Simulation summary

the Zr-Ag-Al compound Zr2AgAl3 (#166) was studied in GGA-PBEsol, where its ΔHf equals -0.48 eV/atom. Ni6Au3ZnCu2 (C2/m) was studied in PET-OMat-S (machine-learned potential), where its ΔHf equals 0.00 eV/atom. the Mg-Ir-Rh-In compound Mg3Ir2RhIn3 (#189) was studied in MS-PBEl, where its ΔHf equals -0.26 eV/atom. Within PET-OMAD-S (machine-learned potential), Li2GeSe2Te (#44) is found to have a ΔHf of -0.68 eV/atom. HfZr2SnO8 (P-42m) was studied in r2SCAN meta-GGA, where its ΔHf equals -3.24 eV/atom. La4Ga2Si3Ge3 (#5) was studied in BEEF-vdW (remark: doubtful: it includes the strain energy of another functional's geometry), where its ΔHf equals -0.67 eV/atom. the Zr-Ta-Ru-Al compound Zr2TaRu6Al3 (#65) was studied in PET-OMAD-S (machine-learned potential), where its ΔHf equals -0.66 eV/atom. the Rh-Au compound Rh5Au (#123) was studied in GGA-PBEsol, where its ΔHf equals 0.07 eV/atom. CuAgCdGeTe4 (I-4) was studied in rev-vdW-DF2, where its ΔHf equals -0.12 eV/atom. Within GGA-PBEsol, GePbSi2C3Sn (#8) is found to have a ΔHf of 0.62 eV/atom. Within r2SCAN+SOC, Na3Ag3Sb2 (sodium silver antimonide) (#166) is found to have a ΔHf of -0.33 eV/atom. Within r2SCAN meta-GGA, the Zr-Ti-Zn compound ZrTiZn4 (#47) is found to have a ΔHf of -0.27 eV/atom. Cu2MnGeS2Te2 (#42) was studied in HSE06 hybrid DFT, where its ΔHf equals -0.44 eV/atom. Within HSE06 hybrid DFT, Ba2Ca2GaSn (P-1) is found to have a ΔHf of -0.38 eV/atom. the Rh-In-Sn compound Rh2In2Sn (#164) was studied in PET-MAD-S 1.6 (machine-learned potential), where its ΔHf equals -0.48 eV/atom. Rb2KWS4 (rubidium potassium tungsten sulfide) (#121) was studied in HSE06 hybrid DFT, where its ΔHf equals -0.98 eV/atom.